Simulation summary

CdZnS$_2$ [P$\bar{4}$m2], -0.8% uniaxial deformation along [001] by DFT (PBEsol) => softest optical mode frequency at q = 0 (negative if unstable) 67.46 cm^-1
Hg$_2$Zn$_3$Se$_4$Te [R3m], at 2 GPa by DFT (r2SCAN) => softest optical mode frequency at q = 0 (negative if unstable) 12.87 cm^-1
ZnPSe [Pmn2$_1$] by DFT (PBEsol) => softest optical mode frequency at q = 0 (negative if unstable) 57.32 cm^-1, electron-phonon interaction constant lambda 0.791, mean free path of electrons at 300 K 4.270 nm
SiP (silicon monophosphide) [R$\bar{3}$m] by optPBE-vdW => softest optical mode frequency at q = 0 (negative if unstable) 110.0 cm^-1
Ba$_2$LuPO$_6$ [Fm$\bar{3}$m], +1.6% (001) biaxial strain, out-of-plane dimension fixed by DFT (r2SCAN) => softest optical mode frequency at q = 0 (negative if unstable) 131.8 cm^-1, mean clamped-ion dielectric constant 4.155, n$_{avg}$ (long-wavelength limit, mean over directions) 2.038, linear birefringence (e-ray index minus o-ray index) -0.002
HfSnSe$_2$Te$_2$ [P$\bar{3}$m1], -3.6% uniaxial deformation along [0001] by HSE06+D3(BJ) => softest optical mode frequency at q = 0 (negative if unstable) 35.70 cm^-1
RbF$_2$ [I4/mmm], +3% uniaxial deformation along [100] by hybrid DFT (HSE06) => softest optical mode frequency at q = 0 (negative if unstable) -31.73 cm^-1
Hg$_2$AsI$_2$ [P$\bar{1}$], at 6 GPa by r2SCAN+D3(BJ) => softest optical mode frequency at q = 0 (negative if unstable) 29.96 cm^-1
TeS$_2$ (tellurium disulfide) [R$\bar{3}$m] by PET-OMAD-S+D3(BJ) (machine-learned potential) (remark: doubtful: it relaxed to a cell whose proportions differ from the given one's by over 8%) => softest optical mode frequency at q = 0 (negative if unstable) 115.3 cm^-1
HgAlSI [P3m1] by r2SCAN+D3(BJ) => softest optical mode frequency at q = 0 (negative if unstable) 20.59 cm^-1
AlB2-type hafnium diboride [P6/mmm], -3% uniaxial deformation along [11$\bar{2}$0] by DFT (PBEsol) => softest optical mode frequency at q = 0 (negative if unstable) 444.2 cm^-1
Li$_4$CaBi$_2$ [R$\bar{3}$m] by PET-OMat-S+D3(BJ) (machine-learned potential) => softest optical mode frequency at q = 0 (negative if unstable) 50.45 cm^-1
MgHg3S4 [P3m1], +2.25% shear strain between [1-100] and [0001] by DFT (r2SCAN) => softest optical mode frequency at q = 0 (negative if unstable) 20.35 cm^-1
InGa2P3 [C2/m] by DFT (PBEsol) => softest optical mode frequency at q = 0 (negative if unstable) 52.48 cm^-1, isotropic average of the lattice thermal conductivity tensor at 300 K 21.70 W/m·K, κ$_l$,avg (300 K, no isotope scattering) 21.96 W/m·K
LaCu2InO4 [P-3m1], -1.5% biaxial strain in the (0001) plane by HISS+SOC => softest optical mode frequency at q = 0 (negative if unstable) 33.77 cm^-1
CsPbAlCl$_6$ [P312] by DFT (r2SCAN) => softest optical mode frequency at q = 0 (negative if unstable) -35.64 cm^-1, mean clamped-ion dielectric constant 2.667, n$_{avg}$ (long-wavelength limit, mean over directions) 1.633, linear birefringence (e-ray index minus o-ray index) -0.152
AtBr$_3$ [Cmc2$_1$], with the lattice vectors of AtCl$_3$ by rev-vdW-DF2 => softest optical mode frequency at q = 0 (negative if unstable) 22.92 cm^-1
MgTlBiCl6 [P312], -2.4% biaxial strain in the (11-20) plane by DFT (PBEsol) => softest optical mode frequency at q = 0 (negative if unstable) 22.50 cm^-1, mean clamped-ion dielectric constant 3.658, n$_{avg}$ (long-wavelength limit, mean over directions) 1.913
Hf2PtSe3STe2 [Cm], +2% biaxial strain in the (001) plane by rVV10 => softest optical mode frequency at q = 0 (negative if unstable) 40.67 cm^-1
4H-zinc monosulfide by DFT (r2SCAN) => softest optical mode frequency at q = 0 (negative if unstable) 57.07 cm^-1, mean clamped-ion dielectric constant 5.410, n$_{avg}$ (long-wavelength limit, mean over directions) 2.326, linear birefringence (e-ray index minus o-ray index) 0.012 [measured: ZnS (phase not stated): refractive index = 2.356 (Ag-activated); ZnS (wurtzite, P63mc): size of the birefringence = 0.02; ZnS (zincblende, F-43m): electronic permittivity = 5.35]
SrSnTeO$_6$ [P312] by PBE0-1/3 => softest optical mode frequency at q = 0 (negative if unstable) 125.5 cm^-1
CuBiZrS4 [Imma], at 0.5 GPa by DFT (PBEsol) => softest optical mode frequency at q = 0 (negative if unstable) 38.39 cm^-1
TiV$_2$S$_4$Se$_2$ [P$\bar{3}$m1] by r2SCAN+rVV10 => softest optical mode frequency at q = 0 (negative if unstable) 26.97 cm^-1
BeZn$_4$S$_3$Te$_2$ [R3m], -1% equibiaxial strain in (10$\bar{1}$0) by PET-OMat-S (machine-learned potential) => softest optical mode frequency at q = 0 (negative if unstable) 30.75 cm^-1
KNbO$_3$ (potassium metaniobate) [Amm2], +0.8% equibiaxial strain in (010) by DFT (r2SCAN) => softest optical mode frequency at q = 0 (negative if unstable) -129.5 cm^-1, mean clamped-ion dielectric constant 4.873, n$_{avg}$ (long-wavelength limit, mean over directions) 2.208 [measured: unstrained KNbO3 (Amm2): electronic permittivity = 4.69, refractive index = 2.3]
zincblende boron nitride, uniaxial ε_[001] = +3.6%, ε$_⊥$ = 0 by DFT (PBEsol) => softest optical mode frequency at q = 0 (negative if unstable) 988.2 cm^-1
SrSnF6 [Fm-3m] by SevenNet-0 (machine-learned potential) => softest optical mode frequency at q = 0 (negative if unstable) -32.34 cm^-1
HfPd [P4/nmm] by HISS => softest optical mode frequency at q = 0 (negative if unstable) 110.3 cm^-1
K4OBrI [No. 107] by SevenNet-l3i5 (machine-learned potential) => softest optical mode frequency at q = 0 (negative if unstable) 39.34 cm^-1
GdIr$_2$Ga$_2$ [I4/mmm], +2% uniaxial deformation along [001] by DFT (r2SCAN) => softest optical mode frequency at q = 0 (negative if unstable) 72.62 cm^-1
2H-tungsten(IV) sulfide [P6$_3$/mmc], [0001]–[1$\bar{1}$00] shear strain: +6.75% by PET-MAD-S 1.6+D3(BJ) (machine-learned potential) => softest optical mode frequency at q = 0 (negative if unstable) 16.58 cm^-1
La6Cu2SiGeSe14 [P3], -2.4% uniaxial strain along [1-100] by DFT (PBEsol) => softest optical mode frequency at q = 0 (negative if unstable) 43.31 cm^-1